Simulation summary

r2SCAN meta-GGA gives oxygen vacancy near the a-La₂O₃/a-SiO₂ interface (1.2 Å into the amorphous SiO2 from interface 1, total charge 0, reaction: Si-Si + a free H atom → Si• + H-Si, or a bridge of H) (remark: one path at one site in one model; may include a change elsewhere in the stack; the start is hardly a minimum; only H's modes are counted; not checked against measurements) a zero-point correction to the forward barrier (with hydrogen) of 0.014 eV, a zero-point correction to the forward barrier (with deuterium) of 0.010 eV, a zero-point correction to the reverse barrier (with hydrogen) of -0.199 eV, a zero-point correction to the reverse barrier (with deuterium) of -0.141 eV, a zero-point correction to the reaction energy (with hydrogen) of 0.214 eV and a zero-point correction to the reaction energy (with deuterium) of 0.151 eV.